Calculated properties

* (11-20)-oriented Pb2CdSTe2 surface (P-3m1), film 4.3 angstroms in thickness: LDA E_vac − E_VBM 5.16 eV
* (1 0 0)-oriented Na2CdGeO4 surface (I-4), film 10.3 angstroms in thickness: r²SCAN E_vac − E_VBM 6.33 eV
* (0 0 1)-oriented Ni4ZnO5 surface (Immm), film 14.6 angstroms in thickness: HSEsol (remark: not the ground state; doubtful: this k-mesh is coarse for a metal) E_vac − E_VBM 5.21 eV
* TiMo2SiC4 (P3m1), (11-20) surface, 8.3 Å film: GGA-PBEsol E_vac − E_VBM 4.31 eV
* SnGe2 (I41/amd), (001) surface, 9.0 Å film, hydrogen-capped: r2SCAN+SOC E_vac − E_VBM 4.68 eV
* (0 1 0)-oriented CuCdAlS3 surface (Cm), film 7.6 angstroms in thickness: GGA-PBEsol E_vac − E_VBM 5.48 eV
* KIrS2, slab model of the (11-20) surface, thickness ≈ 11 Å, indices referred to the ordered cell: WC E_vac − E_VBM 3.32 eV
* (11-20)-oriented MgPbS2 surface (R-3m), film 5.8 angstroms in thickness: N12 E_vac − E_VBM 4.11 eV
* (11-20)-oriented ordered In0.75Al0.25P surface (R-3m), film 3.8 angstroms in thickness: HSE E_vac − E_VBM 4.97 eV
* (0 1 0)-oriented MnZnF4 surface (P2_1/c), film 9.6 angstroms in thickness: SOGGA (remark: not the ground state) E_vac − E_VBM 5.75 eV
* (1 0 0)-oriented RaSr2F6 surface (I4/mmm), film 6.3 angstroms in thickness: r²SCAN E_vac − E_VBM 6.46 eV
* (1 1 0)-oriented potassium hexafluoronickelate surface (Fm-3m), film 8.6 angstroms in thickness: r²SCAN E_vac − E_VBM 8.57 eV
* YAlCO (R-3m), (11-20) surface, 6.9 Å film: LDA E_vac − E_VBM 3.76 eV
* (1 0 0)-oriented ordered AlAs0.6Sb0.4 surface (Imm2), film 8.3 angstroms in thickness: optPBE-vdW E_vac − E_VBM 5.33 eV
* (0 1 0)-oriented InGa2Sb3 surface (Cmc2_1), film 11.4 angstroms in thickness: r²SCAN E_vac − E_VBM 4.65 eV
* (1 0 0)-oriented Ga5N2P3 surface (Imm2), film 5.4 angstroms in thickness: LDA E_vac − E_VBM 5.36 eV
* (0 1 0)-oriented InAl4As2Sb3 surface (Cm), film 8.5 angstroms in thickness: GGA-PBEsol E_vac − E_VBM 5.01 eV
* (11-20)-oriented CsRbHCl surface (R3m), film 9.1 angstroms in thickness: TASK E_vac − E_VBM 3.60 eV
* (1 1 0)-oriented Ta2RuNiSn2 surface (I-42d), film 4.3 angstroms in thickness: HSE (remark: doubtful) E_vac − E_VBM 4.44 eV
* In3SeF7, sheet: HSE (remark: doubtful) E_vac − E_VBM 8.32 eV
* (1 0 0)-oriented Pb3CdS4 surface (Imm2), film 4.1 angstroms in thickness: optB88-vdW E_vac − E_VBM 5.03 eV
* SrZnAsF, slab model of the (100) surface, approximately 8 Å thick, with P on the outermost As sites: vdW-DF2 E_vac − E_VBM 3.92 eV
* PbGeI4 (C2/m), two-dimensional structure, thickness of 4 layers: r2SCAN+rVV10 E_vac − E_VBM 6.22 eV
* (1 0 0)-oriented dimagnesium tricarbide surface (C2/m), film 14.0 angstroms in thickness: r²SCAN E_vac − E_VBM 4.06 eV